| compound | space group | functional | result |
|---|---|---|---|
| Ba<sub>2</sub>Cu<sub>2</sub>Se<sub>3</sub> | Pbam | r2SCAN meta-GGA | density 5.77 g/cm³; energy above competing phases 21 meV/atom; cohesive energy 4.19 eV/atom |
| Zr5GaBi | Pm | r2SCAN meta-GGA | density 7.75 g/cm³; energy above competing phases 40 meV/atom; cohesive energy 5.21 eV/atom; states at Fermi level 0.58 per eV per atom |